DFT results

- CaIn$_2$SnO$_6$ (space group R$\bar{3}$): r2SCAN+rVV10 theoretical direct gap E$_g$,dir 2.851 eV
- WNbO$_4$ (space group I4$_1$md), on the lattice of WVO4: r²SCAN avg. NN distance r$_{NN}$ 1.922 Å, average Nb-site bond length (6 nearest neighbors) 2.011 Å
- Ti$_2$Cu$_3$ (space group I4/mmm), +1% biaxial strain in the (001) plane, other dimensions held: HISS mean density of states in a window of roughly ±0.2 eV centred on E$_F$ 0.367 states/eV per atom, degree of spin polarisation around E$_F$ -13.59 %
- CeCu2BiO2Se2 (space group No. 99): GGA-PBEsol E$_{form}$ -1.29 eV atom⁻¹
- TaNbI6Br2 (space group C2), +1.5% uniaxial strain along [010]: GLLB-SC theoretical direct gap E$_g$,dir 0.910 eV
- VSn$_3$Se$_8$ (space group P$\bar{3}$m1): rev-vdW-DF2 mean density of states in a window of roughly ±0.4 eV centred on E$_F$ 0.341 states/eV per atom, degree of spin polarisation around E$_F$ 60.54 %, maximum spin magnetic moment on a single atom 1.466 Bohr magnetons
- C$_4$Br$_4$S$_3$ (space group P$\bar{1}$), +0.75% biaxial strain in the (010) plane: DFT-LDA electron effective mass 1.73 m_0
- In$_6$BSb$_7$ (space group R3): GGA-PBEsol mean atomic volume 31.5 A^3/atom
- SrCa$_3$Po$_4$ (space group Pm$\bar{3}$m): HSE theoretical bandgap 2.16 eV
- FeIn$_4$ (space group Im$\bar{3}$m), spins parallel: rVV10 mean density of states in a window of roughly ±0.4 eV centred on E$_F$ 0.449 states/eV per atom, degree of spin polarisation around E$_F$ 23.35 %, maximum spin magnetic moment on a single atom 2.006 Bohr magnetons
- Ba$_2$TiSnO$_6$ (space group P4/mmm), on the lattice of Ba2ZrSnO6: GGA-PBEsol avg. NN distance r$_{NN}$ 2.210 Å, average Ti-site bond length (6 nearest neighbors) 2.047 Å
- W$_4$C$_3$ (space group R$\bar{3}$m): HSE second-order elastic constant C$_{33}$ 570.3 GPa, second-order elastic constant C$_{44}$ 145.4 GPa, Voigt-Reuss-Hill Poisson ratio ν$_{VRH}$ 0.309, polycrystalline longitudinal elastic wave velocity v$_l$ 5.708 km/s, isotropic aggregate V$_S$ 2.999 km/s, Debye temperature from elastic constants 446.1 K